Calculated properties

RbSmO₂ (space group R-3m) (uniaxial strain ∥ [0001]: +1.5%) was studied in PBEsol, where its density of states N(E) averaged over approximately EF ± 0.2 eV equals 1.615 states/eV per atom, its mean carrier speed at the Fermi energy equals 0.528 10⁵ m/s, its spin polarization around the Fermi energy equals 100 %, its maximum atom-resolved spin moment equals 5.034 μ_B, its E(ε) − E(0) equals 1.272 meV/atom and its σ (uniaxial, tension positive) equals 1.724 GPa.